Computed values

compound & symmetry & case & method & remark & result \\
\hline
Ni2AgIn & P-3m1 & - & r²SCAN+rVV10 & - & density of states within about 0.4 eV of the Fermi level 0.812 states/eV per atom \\
LaRuIrAs2 & I-4m2, no. 119 & - & PBEsol+DMFT & - & largest lasting moment of a d shell in the paramagnet 0.020 μB; largest instantaneous moment of a d shell 1.463 μB; mass enhancement of the quasiparticles 1.039 \\
ZrW2MoN2 & P4mm, no. 99 & - & PET-OMat-S (machine-learned potential) & - & shear modulus (Hill average) 43.20 GPa; Young's modulus (Hill average) 121.8 GPa; elastic constant C11 360.9 GPa; elastic constant C12 272.7 GPa; elastic constant C13 204.3 GPa; elastic constant C33 195.4 GPa \\
Hf2Al & I4/mcm, no. 140 & - & r²SCAN+rVV10+SOC & - & density of states within about 0.2 eV of the Fermi level 0.929 states/eV per atom \\
InAlB2N4 & Pmm2, no. 25 & neutral vacant nitrogen site (next to 1 Al, 2 B and 1 In), 32-atom cell, from the pure elements & PBEsol & - & formation energy 1.39 eV \\
Al3Ga3P5As & P1 & - & PET-OMAD-S (machine-learned potential) & - & bulk modulus 77 GPa \\
ScTeI & P3m1 & sheet, 2 layers & HSE06+BSE & - & binding energy of the lowest direct exciton 0.383 eV \\
GaSBr & Pmn21, no. 31 & lead incorporated on the gallium sublattice, 1 in 8 & rVV10 & - & calculated widest gap near the Fermi level 1.595 eV; calculated gap between filled and empty levels 0.000 eV \\
(001) VRh surface & P2/m, no. 10 & 6.5 Å film & r2SCAN & - & mean distance to the nearest neighbour 2.576 Å; distance between the film's outermost nuclei 4.270 Å; shortest distance between two atoms 2.558 Å \\
MgCu2V2O8 & C2/m, no. 12 & fluorine incorporated on the oxygen sublattice (next to 2 Cu and 1 V), 1 in 16 & r2SCAN & not the ground state & density of states within about 0.4 eV of the Fermi level 0.192 states/eV per atom; spin polarisation near the Fermi level -89.62 %; net spin moment of the cell 3 μB; largest spin moment on one atom 0.625 μB \\
La2Ru2GeSi & P4mm, no. 99 & neutral vacant ruthenium site, 24-atom cell, from the pure elements & optB88-vdW & doubtful: it includes the strain energy of another functional's geometry & formation energy 1.49 eV \\
LaPd5Ag2 & C2/m, no. 12 & - & HSE06 & - & density of states within about 0.4 eV of the Fermi level 0.180 states/eV per atom \\
VMoSb4 & Cm, no. 8 & bismuth incorporated on the antimony sublattice (next to 2 Mo, 3 Sb and 1 V), 1 in 24 & r²SCAN+SOC & doubtful: it includes the strain energy of another functional's geometry & substitution energy 0.78 eV \\
VTi3C3N & R3m, no. 160 & - & PBEsol & - & volume 9.4 Å³/atom \\
Zr5Si3 & P-31m & Sb substituting for Si, 1 in 18 & MS-B86bl & doubtful: it includes the strain energy of another functional's geometry & substitution energy 0.24 eV \\
Pd2AgSn4 & R-3m, no. 166 & antimony incorporated on the tin sublattice (10-fold site), 1 in 16 & vdW-DF-cx & - & density of states within about 0.4 eV of the Fermi level 0.386 states/eV per atom \\
BaAuGe2 & Cmcm, no. 63 & - & r2SCAN & - & formation energy -0.57 eV/atom \\
L12 Pd3Sn & Pm-3m & W substituting for Sn, 1 in 8 & SCAN & doubtful: it includes the strain energy of another functional's geometry & substitution energy 2.14 eV \\
Mo3S3SeTe2 & Cm, no. 8 & freestanding sheet, 1 layer & vdW-DF3-opt1 & doubtful & electron affinity 3.68 eV \\
LiCd2GaSe4 & I-4, no. 82 & lead incorporated on the lithium sublattice, 1 in 4 & HSE06 & - & calculated widest gap near the Fermi level 1.195 eV; calculated gap between filled and empty levels 0.000 eV \\
RuNi & P3m1, no. 156 & - & r²SCAN+rVV10 & - & calculated band gap 0.00 eV \\
Zr3Se4Te2 & C2/m, no. 12 & freestanding sheet, 1 layer & r2SCAN & - & electron affinity 5.01 eV \\
Y2Pd6B & R-3m & (0001) surface, 18.5 Å film & optB88-vdW & doubtful: it includes the strain energy of another functional's geometry & surface energy 1.46 J/m2 \\
Pt8Cu3AgGa4 & Immm, no. 71 & - & PBEsol & - & density of states within about 0.4 eV of the Fermi level 0.264 states/eV per atom; energy of mixing from Pt2CuGa and Pt2AgGa in the I4/mmm structure -0.181 meV/atom \\
Ti3Ni3GeSi2 & P-62m, no. 189 & - & HSE06 & doubtful: it includes the strain energy of another functional's geometry & formation energy -0.79 eV/atom \\
Fe3PtPd2 & Cmmm, no. 65 & - & r2SCAN & - & density of states within about 0.4 eV of the Fermi level 0.599 states/eV per atom; spin polarisation near the Fermi level -55.28 %; largest spin moment on one atom 3.196 μB \\
(010) Sc5AlN6 surface & Cmmm, no. 65 & 19.8 Å film & PET-OMAD-S (machine-learned potential) & - & surface energy 1.22 J/m2 \\
Hf2Ge & I4/mcm, no. 140 & gold incorporated on the hafnium sublattice, 1 in 16 & PBEsol & - & density of states within about 0.4 eV of the Fermi level 0.550 states/eV per atom \\
Ba6As4BiSb & P31m, no. 157 & - & PET-OMAD-S (machine-learned potential) & - & shear modulus (Hill average) 14.03 GPa; Young's modulus (Hill average) 36.51 GPa; highest zone-centre vibration of the computed cell 190.8 cm⁻¹; energy of mixing from Ba3As2Bi and Ba3As2Sb in the P-62m structure 0.937 meV/atom; Poisson's ratio (Hill average) 0.301; longitudinal speed of sound in a polycrystal 3.034 km/s \\
(100) Mg5Sb surface & Cmmm, no. 65 & 8.9 Å film & PBEsol & - & surface energy 0.68 J/m2 \\
(001) RuGeSi surface & P4/nmm, no. 129 & 16.1 Å film & mBEEF & doubtful: it includes the strain energy of another functional's geometry & surface energy 1.20 J/m2 \\
Sc2NS & P63/mmc, no. 194 & neutral nitrogen-on-sulfur antisite, 32-atom cell & AM05 & - & density of states within about 0.4 eV of the Fermi level 0.344 states/eV per atom \\